Cu<sub>2</sub>Ag (space group I4/mmm, No. 139) | r2SCAN meta-GGA | E<sub>form</sub> 0.1 eV/atom
Ni<sub>3</sub>AlO<sub>6</sub> (space group P-3m1, No. 164) | r2SCAN+U | E<sub>form</sub> -1.5 eV/atom
RbBaPTe<sub>4</sub> (space group P2<sub>1</sub>/m, No. 11) | r2SCAN+rVV10 | E<sub>form</sub> -0.9 eV/atom
Ti<sub>3</sub>NbFe (space group C2/m, No. 12) | r2SCAN meta-GGA | E<sub>form</sub> 0.0 eV/atom
Ba3In3Al2 (space group Cmcm) | r2SCAN meta-GGA | E<sub>form</sub> -0.5 eV/atom
Cs<sub>2</sub>CaCdBr<sub>6</sub> (space group P-3m1, No. 164) | r2SCAN+rVV10 | E<sub>form</sub> -1.9 eV/atom
Y<sub>2</sub>NiRh<sub>3</sub> (space group R-3m, No. 166) | r2SCAN meta-GGA | E<sub>form</sub> -0.7 eV/atom
Ho<sub>2</sub>Ru<sub>3</sub>Ge<sub>5</sub> (space group Ibam, No. 72) | r2SCAN meta-GGA | E<sub>form</sub> -0.7 eV/atom
Ca<sub>2</sub>(CN<sub>2</sub>)Cl<sub>2</sub> (space group C2/m, No. 12) | r2SCAN meta-GGA | E<sub>form</sub> -1.8 eV/atom
Au<sub>5</sub>Sb (space group Cmmm, No. 65) | r2SCAN meta-GGA | E<sub>form</sub> 0.1 eV/atom
CaNi<sub>3</sub>Zn<sub>2</sub> (space group P6/mmm, No. 191) | r2SCAN meta-GGA | E<sub>form</sub> -0.3 eV/atom
CaIr<sub>2</sub>Al<sub>4</sub> (space group Pnma, No. 62) | r2SCAN meta-GGA | E<sub>form</sub> -0.7 eV/atom
CsNdGeI6 (space group P312) | r2SCAN+rVV10 | E<sub>form</sub> -1.2 eV/atom
ZrTi2Al3 (space group Cmmm) | r2SCAN meta-GGA | E<sub>form</sub> -0.5 eV/atom
Rb<sub>2</sub>CeUO<sub>6</sub> (space group Fm-3m, No. 225) | r2SCAN meta-GGA | E<sub>form</sub> -3.1 eV/atom
C4H9B5La2O15 (space group Cc) | r2SCAN+rVV10 | E<sub>form</sub> -1.9 eV/atom
PdAuGa<sub>3</sub> (space group Immm, No. 71) | r2SCAN meta-GGA | E<sub>form</sub> -0.3 eV/atom
Sr<sub>3</sub>Ag<sub>9</sub>Al<sub>2</sub> (space group Immm, No. 71) | r2SCAN meta-GGA | E<sub>form</sub> -0.2 eV/atom
SrPt2CuSi2 (space group P-3m1) | r2SCAN meta-GGA | E<sub>form</sub> -0.8 eV/atom
Ba<sub>10</sub>Bi<sub>7</sub>Sb<sub>3</sub>O<sub>30</sub> (space group P-1, No. 2) | r2SCAN meta-GGA | E<sub>form</sub> -2.1 eV/atom
Ba<sub>3</sub>RhO<sub>6</sub> (space group C2/m, No. 12) | r2SCAN meta-GGA | E<sub>form</sub> -2.1 eV/atom
Ca<sub>2</sub>PdSn<sub>2</sub> (space group C2/m, No. 12) | r2SCAN meta-GGA | E<sub>form</sub> -0.8 eV/atom
AgGa<sub>3</sub>Al<sub>4</sub> (space group Imm2, No. 44) | r2SCAN meta-GGA | E<sub>form</sub> 0.1 eV/atom
TlCrHfSe<sub>4</sub> (space group P2/m, No. 10) | r2SCAN+rVV10 | E<sub>form</sub> -1.1 eV/atom